formula, functional, result
gas-phase reaction Al(CH3)2Cp → Al(CH3) + cyclo[CH(CH3)CHCHCHCH], PBE0-D3(BJ), ν_imag of the transition state (magnitude) 743 cm^-1; shortest Al-C distance in the transition state (breaking bond) 2.020 Å; longest Al-C distance in the transition state (breaking bond) 2.171 Å; d(C–C) at the saddle point for the bond being formed 2.042 angstrom
gas-phase reaction CoBr2 + H2 → CoHBr + HBr, PBE0-D3(BJ), transition-state imaginary wavenumber (magnitude) 362 cm^-1; interatomic distance of the breaking hydrogen-hydrogen bond in the transition structure 1.849 angstrom; d(Co-Br) of the breaking bond in the transition state 2.678 angstrom; forming Br-H bond length in the transition state 1.455 angstrom; forming Co-H bond length in the transition state 1.590 angstrom